Computed values

V4SbS8 in F-43m, 121Sb Mössbauer spectrum by r2SCAN → isomer shift at Sb nuclei (InSb standard) -4.51 mm/s, e²qQ for Sb 0.00 mm/s
cubic SmBa₂SbO₆ in Fm3̄m, Sb-121 Mossbauer data by r2SCAN → isomer shift at Sb nuclei (InSb standard) 8.35 mm/s, e²qQ for Sb 0.00 mm/s
monoclinic CrSbTe₄ in C2/m, Sb-121 Mossbauer data by r2SCAN+rVV10 → isomer shift at Sb nuclei (InSb standard) -3.12 mm/s, e²qQ for Sb -1.98 mm/s, EFG Vzz (Sb) 4.52 ×10²¹ V/m², η of the EFG at Sb 0.03
monoclinic Ba₅Sb₂P in C2/c, Sb-121 Mossbauer data by r2SCAN+rVV10 → isomer shift at Sb nuclei (InSb standard) 1.06 mm/s, e²qQ for Sb -1.30 mm/s, EFG Vzz (Sb) 2.96 ×10²¹ V/m², η of the EFG at Sb 0.93